DFT results

TASK run on Y2LuAlO6 [R-3], neutral H interstitial, 30-atom cell finished: total magnetization of the cell = 1 μ_B, largest single-site spin moment (m_max) = 0.402 μ_B
rSCAN run on C15 TaCr₂ finished: density of states within about 0.4 eV of the Fermi energy = 0.988 states/eV per atom
DFT-HSE06 run on ordered Hf₀.₅Ti₀.₅Te₂ [Imma, orthorhombic], indium dopant on a hafnium site (InHf), 1 out of 4 finished: density of states within about 0.4 eV of the Fermi energy = 0.209 states/eV per atom
DFT-r2SCAN run on RhCo3Pt2 [P-3m1], (10-10) surface, 9.2 Å film finished: electron work function = 4.92 eV
DFT-PBEsol run on C1 Ge1 Si1 [I4₁md, tetragonal], (100) face, 10.0 Å thick film finished: density of states within about 0.2 eV of the Fermi energy = 0.269 states/eV per atom
DFT-r2SCAN run on Fe4 Mn2 Ni1 [R3̄m, rhombohedral] finished: density of states within about 0.2 eV of the Fermi energy = 1.442 states/eV per atom
DFT-r2SCAN run on Co8 V5 [R3̄m, rhombohedral], (101̄1) face, 3.9 Å thick film (remark: doubtful) finished: computed band gap = 0.00 eV
DFT-HSE06 run on ZrGeO₄ (zirconium germanate) [I4₁/a, tetragonal], manganese dopant on a germanium site (MnGe), 1 out of 4 finished: unit cell dimension a = 4.869 Å, cell length c = 10.48 Å, doped-site bond distance d_avg, averaged over the 4 nearest neighbours = 1.814 Å, ΔV_atom/V_atom = -0.522 %
TM run on Al3 N2 P1 [Cmc2₁, orthorhombic] finished: E_form = -1.02 eV/atom
PET-OMat-S (machine-learned potential) run on ordered Ta₀.₂₅Nb₀.₇₅Ir₂ [P1, triclinic] finished: aggregate shear-wave velocity V_S = 2.838 km s⁻¹, θ_D from the mean sound velocity = 376.6 K
r²SCAN+D3(BJ) run on Nb1 S12 V3 [P1, triclinic] (remark: doubtful: it includes the strain energy of another functional's geometry) finished: E_form = -0.86 eV/atom
DFT-HSE06 run on Sc3 Zr1 [P6₃/mmc, hexagonal] finished: density of states within about 0.2 eV of the Fermi energy = 1.307 states/eV per atom